r²SCAN+rVV10 gives a surface Si atom (bonded to 3 Ge, and to C of the adsorbate; 0.4 Å below the adsorbate-free surface's top heavy atom) beside reacted ZnEt2 (split into C2H5Zn (on Ge) and C2H5 (on Si)) on p(2×2) asymmetric-dimer phase of clean Si$_{0.5}$Ge$_{0.5}$(100) (at a coverage of 0.82/nm²) (remark: one random arrangement of the alloy; other products may be lower) a distance from Si to its nearest bonded Ge neighbour of 2.41 Å, a longest Si-Ge bond distance of 2.45 Å and a d(Si–C_ads) of 1.89 Å.